At the r²SCAN level, the Va_Mg^{0} defect (9-fold site) in Ga2Mg4N (space group I41/amd, No. 141) (28-atom cell, from the pure elements) shows a formation energy of 1.44 eV. According to SevenNet-l3i5 (machine-learned potential), the Cd_In defect in InSb-I (1 in 16) has a substitution energy of -0.02 eV.